DFT results

## interstitial O in a stack of amorphous HfO2 and amorphous SiO2 between TiN(001) electrodes with 1.7 more O per nm², 4.2 Å from the electrode's outer plane at interface 1 (with the amorphous HfO2), in the amorphous HfO2, 8.6×10¹³ per cm²
DFT (r2SCAN) results
remark: one site in one model; the defect moves or rebonds away from this site
number of electrons the electrode gains from the defect, from Bader analysis: -0.90
Bader charge of the O atom: -1.28 e
nearest-neighbor distance of the O atom, to Hf: 2.010 Å